orthorhombic Cr₆FeCoB₄ (space group No. 38) by DFT-PBEsol → mean distance from Co to its 15 nearest neighbours 2.479 Å